With MACE-MPA-0 (machine-learned potential), we obtain for ScHfZr$_{5}$Ti (Amm2) a bulk modulus B$_{0}$ of 96 GPa.
Calculations on full-Heusler MnFe$_{2}$Si with r2SCAN yield a N(E) within ~0.4 eV of E$_{F}$ of 0.722 states/eV per atom, a DOS spin polarization near E$_{F}$ of 93.95 % and a maximum site-projected spin moment of 2.828 μB.
Calculations on NbAuIn (P63/mmc) with TM yield a calculated bandgap of 0.0 eV.
Calculations on Sr3Ta2O8 (R-3m) with HSE06 yield a calculated bandgap of 5.7 eV.
Calculations on a (11$\bar{2}$0) slab of RbNaHg$_{2}$Br$_{6}$ (R$\bar{3}$) (3.6 Å thick film) with PBEsol (remark: doubtful: the cells may differ in a second way, such as a distortion that only some of them made, so their differences needn't come from the stated change) yield a calculated bandgap of 2.9 eV.
With r2SCAN, we obtain for a neutral Ti-on-Pd antisite (14-fold site) in Ti3Pd4 (R-3) (28-atom cell) a N(E) within ~0.4 eV of E$_{F}$ of 1.049 states/eV per atom.
With PBEsol, we obtain for Ta$_{4}$AuSiC$_{2}$ (P$\bar{6}$m2) an elastic modulus C$_{33}$ of 339.4 GPa, an elastic modulus C$_{44}$ of 131.7 GPa, a ν (Hill average) of 0.326, a polycrystalline P-wave velocity of 4.996 km s⁻¹, an isotropic aggregate V$_{S}$ of 2.538 km s⁻¹ and a Debye temperature from elastic constants of 351.1 K.
With r2SCAN+D3(BJ)-ATM, we obtain for K$_{2}$Na$_{2}$ThO$_{4}$ (C2/m) an effective mass of electrons of 0.63 m₀.
With GAM, we obtain for the point defect Zn$_{In}$ (next to 1 As and 3 Sb) in In$_{2}$Al$_{4}$AsSb$_{5}$ (P1) (sublattice concentration 1/4) (remark: doubtful: it includes the strain energy of another functional's geometry) a ΔE$_{sub}$ of 0.4 eV.
With HISS, we obtain for ZrMn$_{2}$B$_{2}$ (I4/mmm) a calculated bandgap of 0.0 eV.
With PBEsol, we obtain for a (100) slab of MgAg$_{8}$In$_{2}$ (C2/m) (7.2 Å thick film) a work function φ of 4.3 eV.
Calculations on Zr substituting for Cd in wurtzite CdS (P63mc) (1 in 18) with r2SCAN+D3(BJ) (remark: doubtful) yield a ΔE$_{sub}$ of 0.1 eV.
With HSE06, we obtain for Cd$_{3}$O$_{2}$Cl$_{2}$ (P2$_{1}$/c) a calculated bandgap of 2.6 eV.
Calculations on a (10$\bar{1}$1) slab of alpha-quartz GeO$_{2}$ (10.3 Å thick film) with PBEsol yield an electron affinity of 6.8 eV.
With MACE-MPA-0 (machine-learned potential), we obtain for the neutral point defect Vac$_{Ga}$ (7-fold site) in HfV$_{6}$Ga$_{6}$ (Immm) (26-atom simulation cell, with respect to the elemental phases) a formation energy E$_{f}$ of 2.6 eV.
Calculations on a (110) slab of Pd$_{7}$Al$_{3}$ (C2/m) (15.4 Å thick film) with HSE06 yield a N(E) within ~0.2 eV of E$_{F}$ of 0.261 states/eV per atom.
Calculations on the neutral point defect V$_{Ag}$ (next to 12 Ag) in RhAg$_{7}$ (Fm$\bar{3}$m) (periodic cell with 32 atoms) with HSE06 yield a N(E) within ~0.4 eV of E$_{F}$ of 0.316 states/eV per atom.
With AM05, we obtain for B4N3P (Amm2) a calculated maximum bandgap in the neighbourhood of the Fermi energy of 0.355 eV and a calculated gap between the highest occupied and lowest unoccupied levels of 0.355 eV.
Calculations on Pt substituting for Ru (16-fold site) in Cr9Ru4 (R-3m) (1 in 16) with HISS yield a N(E) within ~0.4 eV of E$_{F}$ of 0.467 states/eV per atom.
With r2SCAN+D3(BJ), we obtain for a sheet of LuOBr (R$\bar{3}$m) (1 ML) an energy of cleavage of 0.3 J/m².
With PBEsol, we obtain for a (10$\bar{1}$0) slab of LuCuAl (P$\bar{6}$2m) (18.1 Å thick film) a work function φ of 3.5 eV.
With PET-OMat-S (machine-learned potential), we obtain for the point defect Ru$_{Rh}$ (site 1 of 2) in La$_{8}$Rh$_{5}$Co (I$\bar{4}$) (sublattice concentration 1/10) a ΔE$_{sub}$ of 1.2 eV.
Calculations on the (11-20) surface of Ni3C (P6322) (9.0 Å film) with r2SCAN+rVV10 (remark: doubtful: it includes the strain energy of another functional's geometry) yield a surface formation energy of 2.8 J/m².
With PBEsol, we obtain for the (001) surface of RuNi4 (Immm) (18.6 Å film) a surface formation energy of 2.6 J/m².